DFT results

With RPBE, we obtain for O at the (11-21)[1-100] symmetric tilt grain boundary in hcp Ru (one solute atom per 0.84 nm²) (remark: the same calculation in r2SCAN missed its lab check) a segregation energy from an interstitial site in bulk Ru (negative if bound) (most stable site) of -0.56 eV.